DFT results

Formula; Space group; Functional; Calculated smallest direct gap [eV]
ordered NaIn0.5Ga0.5Te2; Amm2, #38; hybrid DFT (HSE06); 1.211